Crystal  Space group  System  Theory  Remark  Relative energy taking the P-3m1 atomic ordering with 25% unlike-species pairs as zero [meV per atom]
MoNbN2  P-3m1, #164  P-3m1 order with 62% unlike pairs  rev-vdW-DF2  doubtful: it includes the strain energy of another functional's geometry  -7.976